Task: estimate the r2SCAN result for the radium technetium phosphide RaTc₂P₂ (I4/mmm).
Answer: worst-axis resistivity scaling figure of merit ρ0 × λ 58.6 ×10⁻¹⁶ Ω m² and spin polarisation of the current -12 %

Q: What does r²SCAN+rVV10 give for PdSn4S3 (Pm)?
A: The volume-specific absorption cross-section σ_abs/V of a small sphere in H₂O (400–700 nm) is 12 μm²/μm³ and the volume-specific absorption cross-section σ_abs/V of a small sphere in H₂O (700–1350 nm) is 5.5 μm²/μm³.

Q: What does r2SCAN give for Cs2Pb(NO3)2Cl2 (I41/amd)?
A: The elastic constant C11 is 50.8 GPa, the elastic constant C12 is 14.3 GPa, the elastic constant C13 is 12.9 GPa, the elastic constant C33 is 33.5 GPa, the elastic constant C44 is 6.7 GPa and the elastic constant C66 is 8.0 GPa.

Q: What does r2SCAN give for Sr₂Pd₃AgAl₄ intermetallic (P4̄m2)?
A: The volume-specific absorption cross-section σ_abs/V of a small sphere in H₂O (400–700 nm) is 35 μm²/μm³ and the volume-specific absorption cross-section σ_abs/V of a small sphere in H₂O (700–1350 nm) is 3.9 μm²/μm³.